First-principles data

Compound  Symmetry  System  Functional  Remark  Result
α-Al2O3  R-3c  F on O's site next to Hf on Al's site, charge -1, spin 1/2, about C1 symmetry, nucleus: Hf with 5 O at 2.05 to 2.37 Å and 1 F at 2.11 Å, part of the defect and with the most spin  r²SCAN on HSE06 geometries  -  Voronoi spin population of the atom 0.499 electrons
bare tetragonal SrTiO3(001), TiO2-ended  -  ordered monolayer of the carboxylic acid C5H10O2 (R-COOH → RCOO* + H*, R = butyl, H* on a surface anion), 4.95 molecules per square nanometre, with 3 in the computational cell  optB88-vdW on rev-vdW-DF2 geometries  not checked against measurements  energy change per molecule on reaction of the gas with the uncoated surface (negative if energy is released) -2.23 eV
initially bare 4H-SiC(11-20), after adsorbing 7.5 Cl per nm²  -  reaction Cl(g) → Cl(surface), 1.07 nm² cell  RPBE//r²SCAN+rVV10  r2SCAN+rVV10 missed its lab check on metals  integral reaction energy at this coverage, averaged from zero coverage -2.98 eV
TiSi (titanium monosilicide)  Pnma, No. 62  tungsten diffusion via vacancies, substituting for Ti, with an Ti vacancy partner, cell setting b < c < a  optB86b-vdW on r²SCAN geometries  the same calculation in r2SCAN missed its lab check  activation energy of diffusion at a fixed vacancy concentration 3.65 eV
gaseous c-C5H10  -  name: cyclopentane  binary-encounter-Bethe (BEB) theory on G0W0 levels//ωB97X-D3(BJ)  not checked against measurements  total ionization cross section at an incident electron energy of 100 eV 13.8 Å²; total ionization cross section at an incident electron energy of 200 eV 10.8 Å²; total ionization cross section at an incident electron energy of 500 eV 6.27 Å²; total ionization cross section at an incident electron energy of 1000 eV 3.79 Å²
cubic zinc telluride  -  substitutional tin on the tellurium site, [defect] = 1×10²⁰ cm⁻³, q = -2, ignoring scattering from mobile carriers  HSE06 (partly with r²SCAN force constants) + T-matrix and Boltzmann transport  the same calculation in r2SCAN missed its lab check on dopants that give free carriers; the defect's scattering is probably a little low; the change in the bonds probably reaches beyond the atoms calculated  κ_lat(200 K) 18.9 W/mK; κ_lat(400 K) 9.93 W/mK; κ_lat(600 K) 6.42 W/mK
Mo in place of one Si atom 4.5 Å below the Mo/Si-terminated tetragonal MoSi2(110) surface  -  -  RPBE on rescaled rev-vdW-DF2 geometries  the same calculation in rev-vdW-DF2 missed its lab check on pure metals  formation energy of substitutional Mo on the Si site (referenced to the elemental solids) 2.99 eV
bare, unpassivated (001) surface of the monoclinic polymorph of HfO2  -  F atom (bonded to 2 Hf of the surface) of reacted F2 (split into 2 × F (on Hf)), coverage 0.95 × 10¹⁴ cm⁻²  r²SCAN ΔSCF on r²SCAN+rVV10 geometries  not checked against measurements; the surface is metastable, as it has a lower form; other products may be lower  ΔBE(F 1s) vs. F bonded to F in F2(g) -5.67 eV; initial-state (IS) contribution to the F 1s core-electron binding energy (CEBE) shift from F bound to another F atom in gaseous F2 -2.77 eV; final-state contribution to the F 1s core-level shift relative to F bonded to F in gas-phase F2 -2.90 eV
OH-terminated α-cristobalite SiO2(101) with 4.9 single Si-OH groups per nm²  -  band of the O-C stretch of CH2 bonded to C and O (mixed with the rock of CH3 bonded to C; the 2nd highest in wavenumber of 3 such; one mode per cell) at the reacting site after the step O-H* + Hf(OEt)4 → O-Hf(OEt)3* + EtOH, cell area 1.6 nm²  PBEsol  the product may have lower forms  average interatomic distance in the bonds that stretch 1.412 Å
non-crystalline In-Zn oxide of metal composition In:Zn = 1:3  -  O atom (bonded to 1 In and 3 Zn; 3.11 Å from the defect) at an O vacancy holding one H (charge +1; as H on metal; the missing O was bonded to 4 Zn; nearest metals Zn at 1.9 Å, Zn at 2.0 Å, Zn at 2.1 Å, Zn at 2.7 Å and Zn at 3.4 Å)  LAK on r²SCAN geometries  such values missed their lab check; a learned potential made the glass  ¹⁷O quadrupolar coupling constant C_Q -3.06 MHz
magnesium zinc selenide MgZnSe2  P-4m2, No. 115  substitutional lanthanum on the zinc site, ordered phase of the alloy  r²SCAN+rVV10  -  Bader charge on La for defect charge state q = +1 1.85 e
Pt(111) (clean surface)  -  surface Pt atom (bonded to 9 Pt, and to Hf of the adsorbate; 0.1 Å above the adsorbate-free surface's top heavy atom; one of 2 alike) beside intact adsorbed Hf(NMe2)4, coverage 0.94 × 10¹⁴ cm⁻²  r²SCAN ΔSCF on r²SCAN+rVV10 geometries  its lab check passed, but had no case like this  Pt 4f7/2 core-level binding energy (CLBE, Fermi-level reference, aligned to one measured peak) 71.01 eV; Pt 4f7/2 BE shift from the substrate signal -0.05 eV; Pt 4f7/2 XPS shift due to initial-state effects, measured from the substrate's own peak -0.36 eV; Pt 4f7/2 XPS shift due to final-state effects, measured from the substrate's own peak 0.31 eV
amorphous indium gallium zinc oxide with an atomic ratio of In:Ga:Zn = 5:1:6  -  O atom (bonded to 1 In and 3 Zn; 3.08 Å from the defect) at interstitial H (charge -1; as H on metal; nearest metals Zn at 1.6 Å, In at 2.0 Å, In at 3.3 Å, In at 3.3 Å and Zn at 3.4 Å)  HSE06 on r²SCAN geometries  such values missed their lab check; a learned potential made the glass; usually not the lowest form at this charge; the sign means little, as η is near 1  ¹⁷O quadrupolar coupling constant C_Q -2.81 MHz
the gas-phase ligand exchange Ga(C2H5)3 + SiH3N(CH3)2 → Ga(N(CH3)2)(C2H5)2 + SiH3CH2CH3  -  -  ωB97X-D3(BJ)  -  length of the new gallium–nitrogen bond in the first reaction product 1.83 Å; Mayer bond order (MBO) of the newly formed Ga–N bond in the first product 1.13; Hirshfeld charge q(Ga) in the first product 0.49 e; length of the newly formed Si–C bond in the second product 1.87 Å; Mayer bond order of the second product's new silicon–carbon bond 1.06; Hirshfeld charge on Si in the second product 0.30 e
MoCl4* + SiCl3* -> MoCl3* + SiCl4* on Si-terminated Mo5Si3 (110)  -  -  r²SCAN+rVV10//rev-vdW-DF2  this method puts whole depositions too far uphill; a bond is so stretched that an adsorbate may be little more than its pieces  reaction energy with each species adsorbed separately 0.14 eV
clean Si(100)-p(2×2) with buckled dimers  -  C atom (in C5H5; bonded to H and 2 C, and to Si of the surface; one of 2 alike) of the adsorbed product of the step MgCp2 → Mg(C5H5)* + C5H5*, coverage 0.85 × 10¹⁴ cm⁻²  r²SCAN ΔSCF on r²SCAN+rVV10 geometries  not checked against measurements; the product may have lower forms; less sure, as electrons probably drifted into a level that the hole pulls down  C 1s BE shift from Cp2Mg vapor (reference atom: C bonded to H, 2 C and Mg) 0.05 eV; final-state (screening) contribution to the C 1s binding-energy shift relative to C bonded to H, 2 C and Mg in gaseous MgCp2 -2.08 eV
alpha-calcium fluoride  -  defect pair of a native fluorine interstitial and the hydrogen interstitial, charge 0, C3v symmetry, atom: the defect's H, with 1 F and 3 Ca as neighbours  r2SCAN  -  highest single-atom vibrational wavenumber with all other atoms frozen 2537 cm⁻¹; ν̃_E (intermediate-stiffness axis, all other atoms fixed) 1148 cm⁻¹; lowest vibrational wavenumber from the single-atom partial Hessian (all other atoms frozen) 1147 cm⁻¹
reaction Hf(CH3)2(NH3)Cp2* → Hf(CH3)2Cp2* + NH3* on Hf/N-terminated HfN(100)  -  -  rev-vdW-DF2  this method missed its lab check; an adsorbate's ring lies on the surface, and has nearly left its metal; no saddle was found on the path  E_max(proposed path) − E(adsorbed reactant) 0.62 eV
Ru  P63/mmc  ordered alloy with V on 1 of 16 Ru sites, neutral Ru15V cell of symmetry P-6m2, in tension along [0001], other stresses relaxed  r2SCAN  -  stored elastic energy at 1% elongation 2.3 meV atom⁻¹; stored elastic energy at 2.5% elongation 14.1 meV atom⁻¹; stored elastic energy at 5% elongation 53.9 meV atom⁻¹; stored elastic energy at 7.5% elongation 114.9 meV atom⁻¹; stored elastic energy at 8.8% elongation 152.0 meV atom⁻¹; stored elastic energy at 10% elongation 192.6 meV atom⁻¹
first-order saddle point on the gas-phase ligand-exchange pathway from TaH2F3 + SiH4 to TaH3F2 + SiH3F  -  via the spin-singlet route  ωB97X-D3(BJ)  -  length of the forming Si–F bond 1.79 Å; MBO(Si···F) for the bond being formed 0.62
the reactant complex of the gas-phase ligand exchange MoO2I2 + Al(C2H5)3 → MoO2(C2H5)I + Al(C2H5)2I  -  singlet  r²SCAN-D4//ωB97X-D3(BJ)  not checked against measurements  H − H(separated reactants) at 298 K -66.6 kJ/mol
Ge(100)-(2×1) slab with one OH at the same end of every dimer in a row and one H at the opposite end  -  Si atom (in SiH2; bonded to 2 H, and to O and Ge of the surface) of reacted Si2H6 (split into H3OSi (with OH from the slab, on Ge) and H4Si (with no bond to the surface)), coverage 0.78 × 10¹⁴ cm⁻²  PBEsol ΔSCF on r²SCAN+rVV10 geometries  not checked against measurements; other products may be lower  Si 2p3/2 XPS chemical shift referenced to the Si atom bonded to Si and 3 H in the free Si2H6 molecule -1.09 eV
InGaZnO4  P2/m  Al on Zn's site next to interstitial O, with its cations ordered, net spin 1 μB at charge 0 and 0 μB at charge -1  DD-r²SCAN  one charge is never the lowest (negative U)  generalized coordinate change ΔQ, charge states 0/-1 3.83 amu^½ Å; largest shift in atomic position between the relaxed 0 and -1 charge states 0.29 Å
surface reaction WO2(ad) → WO(ad) + O(ad) on the Si termination of tetragonal WSi2(112) in the presence of preadsorbed Si (16.9 atoms per nm²)  -  surface cell area 1.24 nm²  harmonic transition-state theory on r²SCAN+rVV10//rev-vdW-DF2  the same calculation in rev-vdW-DF2 missed its lab check on clean surfaces' barriers; the layer has a lower arrangement that the search missed; the surface itself rearranges  log10 of the reactive sticking probability at 300 °C 0.0
gaseous In(allyl)3  -  name: tris(allyl)indium  binary-encounter-Bethe (BEB) theory on G0W0 levels//ωB97X-D3(BJ)  this method missed its lab check  peak value of the total electron ionisation cross-section Q_ion 29.9 Å²
MgO  Fm-3m  S on O's site, charge +3, spin 1/2, about C1 symmetry, nucleus: S with 1 O at 1.69 Å and 6 Mg at 2.20 to 2.74 Å, part of the defect and with the most spin  HSE06  this charge is never the stable one  Voronoi spin population of the atom 0.382 electrons; net s-electron spin within the atom's projector augmented-wave sphere 0.012 electrons; p-projected spin magnetization within the atom's PAW sphere 0.280 electrons; atomic d spin population ρd (PAW sphere) 0.003 electrons
interstitial H in amorphous In-Ga-Zn oxide (In:Ga:Zn = 2:1:3)  -  162-atom sample no. 3, Fermi level at the conduction band minimum, against ½H2  HISS  a learned potential made the glass; the activation energy is too high, to judge by measurements  sum of the lowest formation energy and the long-range migration barrier, charge +1 0.59 eV
gas-phase reaction Ru(acac)2(CO) + SiH3NHSiH3 → RuH(N(SiH3)2)(acac)2(CO)  -  second reactant: a molecular model of an imide bridge; surface modeled: silicon nitride; acac: acetylacetonate  PW6B95-D3(BJ)//ωB97X-D3(BJ)  not checked against measurements; a species has a lower, rearranged form; the path may end in a higher isomer of the product  heat of reaction ΔH at 298 K 97.6 kJ/mol
amorphous In-Ga-Zn oxide (In:Ga:Zn = 1:1:4)  -  Zn atom (bonded to 5 O; 3.80 Å from the defect) at interstitial H (charge -1; as a hydroxyl; nearest metals Zn at 2.5 Å, Zn at 2.7 Å, Zn at 2.8 Å, Zn at 2.8 Å and Ga at 3.0 Å)  r2SCAN  such values missed their lab check; a learned potential made the glass; metals trap two of the electrons, and in HSE06 such forms are almost never as stable as charge +1  C_Q(⁶⁷Zn) 27.0 MHz; asymmetry ηQ of the quadrupole coupling tensor 0.55
WC (tungsten carbide)  P-6m2, No. 187  cadmium impurity atoms dissolved, element-rich limits at μi = μi(pure element) or where a vacancy formation energy reaches zero, other compounds neglected  PBEsol on r²SCAN geometries  not checked against measurements  activation energy for interstitial diffusion at equilibrium under W-rich conditions, referenced to the most stable site 9.60 eV; activation energy for interstitial diffusion at equilibrium under C-rich conditions, referenced to the most stable site 10.10 eV
amorphous indium gallium zinc oxide with an atomic ratio of In:Ga:Zn = 3:1:1  -  O atom (bonded to 1 In and 2 Ga at 1.81 to 2.11 Å), non-defective cell, melt-quench realization 6  r²SCAN with semicore states  such values missed their lab check; a learned potential made the glass  ¹⁷O quadrupolar coupling constant C_Q 5.47 MHz
amorphous Si2N2O  -  reaction Si-N + CH3OH → Si-OCH3 + H-N of one molecule with one Si-N bond, at one 1.72 Å bond picked as typical, with the attacked Si bonded to 4 N, and the leaving N to 3 Si at angles of 118° and 128° to the bond  transition-state theory on r²SCAN+rVV10  not checked against measurements; a learned potential made the glass; other bonds change too; the attacked bond doesn't fully break; no tunnelling or back reaction  log10(A/s⁻¹) at 900 °C (ZPE term included in A) 13.6